DFT results

Co₄MnTa [F-43m, #216] was studied in r2SCAN, where its net spin moment equals 1.55 μB per atom.

Within r2SCAN, the (010) facet of Ge₃Ti₂ [Cmce, #64] is found to have a work function φ of 4.49 eV.

Within r2SCAN, the (10-1) facet of Be₂La₂O₅ [C2/c, #15] is found to have a γ_surf of 1.28 J m⁻².

Within Boltzmann equation in the hybrid HSE06, HfO₆V₂ [C2/m, #12] is found to have a fraction of the lattice thermal conductivity due to wave-like tunneling at 300 K with the HSE06 hybrid functional of 3.98 % and a mean fractional phonon linewidth ⟨Γ/ω⟩ at T = 300 K from HSE06 of 2.0 %.

baddeleyite-type NOTa was studied in the Bethe-Salpeter equation for an X-ray absorption spectrum (on r2SCAN's bands), where its BSE-calculated cross-section σ at the first peak of the nitrogen K-edge NEXAFS spectrum equals 1.38 Mb.

Within HSE06, IrLa₆O₁₂ [R-3, #148] is found to have a calculated min. direct gap of 2.29 eV.

Within r2SCAN0, Al₁₄O₃₃Sr₁₂ [P1, #1] is found to have a V/N of 15.7 Å³ per atom.

Co2Si [Pnma] was studied in r2SCAN+DMFT at 600 K with a fixed double counting, where its resistivity change with the assumed scattering rate scaled by 0.1 equals 67 %.